DFT results

Compound  System  Method  Remark  Hf 4f7/2 binding energy shift relative to the substrate peak [eV]
hydroxylated monoclinic HfO2(-111), with 2.3 terminal OH and 2.3 bridging OH per nm²  surface Hf atom (bonded to 6 O, and to O of the adsorbate; 1.6 Å below the adsorbate-free surface's top heavy atom; one of 2 alike) beside intact adsorbed SO2, coverage 0.76 per nm²  HSE06 ΔSCF on r2SCAN+rVV10 geometries  its lab check passed, but had no case like this; less sure for a transition metal in a compound  0.34